Simulation summary

Compound	System	Functional	Remark	Result	lab value
corundum-type indium(III) sulfide	silver dopant on an indium site (AgIn), 1 in 16	HSE06 hybrid DFT	doubtful	theoretical widest gap near the Fermi level 0.791 eV	undoped In2S3 (β, I41/amd): band gap = 2.1 eV (indirect)
BaSn3	(0001) film, about 8 Å thick	rVV10	-	work function 3.69 eV	-